Calculated properties

| compound | space group | case | theory | remark | result | experiment |
|---|---|---|---|---|---|---|
| inverse Heusler Mn2CoSi | - | neutral Co-site vacancy, supercell of 32 atoms | DFT (PBE) | doubtful | density of electronic states g(E) within roughly 0.4 eV on either side of the Fermi level 0.625 states/eV per atom; net magnetic moment of the simulation cell (spin only) 21 μ_B; maximum local spin moment 2.601 μ_B | - |
| hexagonal MoSSe | P-6m2, No. 187 | neutral Mo on the Se site, supercell of 24 atoms | HSEsol | - | calculated energy separation between the highest filled and lowest empty states 0.141 eV; net magnetic moment of the simulation cell (spin only) 2 μ_B; maximum local spin moment 2.127 μ_B | - |
| Lu2Si4TaNbO16 | P-4m2 | - | DFT (r2SCAN) | - | conduction-band effective mass 2.07 m_e | - |
| monoclinic SnSSe | C2/m, No. 12 | 2D sheet, 1 monolayer | PBE0@PBE | - | calculated direct band gap 2.589 eV | - |
| WSeS | P-6m2 | P substituting for S (site 2 of 2), 1 in 12 | vdW-DF | doubtful: it includes the strain energy of another functional's geometry | substitutional energy 1.8 eV | - |
| TiTaC2 | R-3m | neutral Ta-on-Ti antisite, 28-atom cell, from the pure elements | DFT (PBEsol) | - | formation energy 0.6 eV | - |
| rock-salt BaSe(001) | Fm-3m, No. 225 | thickness t = 13.1 Å | WC | - | ionization potential (IP) 4.3 eV | BaSe (cubic, Fm-3m): ionisation energy 4.7 eV (298 K, photoelectric threshold) |
| rhombohedral Fe4Co(0001) | R-3m, No. 166 | thickness t = 4.1 Å | DFT (PBE) | - | surface energy per unit area 2.7 J/m² | - |